Crystal & Space group & Case & Method & Remark & net spin moment [μB per atom] \\
\hline
Mg3Au4Co & I4/mmm & - & r²SCAN & - & 0.2 \\
Cd2CoMn & P4/mmm & - & HSE06 & - & 1.5 \\
Pd12MnHf3 & P4/mmm & under +4.5% shear between [001] and [110] & PBEsol & - & 0.3 \\
Sn3IrCe & I4mm & with the lattice vectors of CeIrGe3 & r²SCAN & - & 0.1 \\
NbTaTi2O8 & Pnc2 & pressurized to 12 GPa & r²SCAN & - & 0.2 \\
Ga2Co4FeMn & R3m & biaxially strained by +1.2% in the (11-20) plane & PBEsol & - & 1.1 \\
Mn8CrVAl6 & I4/mmm & - & r²SCAN & doubtful & 1.4 \\
Mn2VTiS8 & P1 & - & r²SCAN+rVV10 & - & 0.6 \\
Ag3ZnCu2Gd6 & I4mm & - & HSE06 & - & 3.7 \\
CeAu2Ga2 & I4/mmm & - & r²SCAN & - & 0.2 \\
C26H12Br4FeO2S12 & C2/c & biaxially strained by -1% in the (001) plane & r²SCAN & - & 0.1 \\
GaCr & Pm-3m & +1.6% axial strain in the [111] direction & WC & - & 0.0 \\
VCsAs2O7 & C2 & biaxially strained by +3% in the (010) plane & PBEsol & - & 0.2 \\
D019 InNi3 & - & - & HSE06 & - & 0.4 \\
PtVSe2Te2 & P-6m2 & - & rev-vdW-DF2 & - & 0.1 \\
PdMn5 & P-3m1 & with the lattice vectors of Co5Pd & HISS & - & 1.8 \\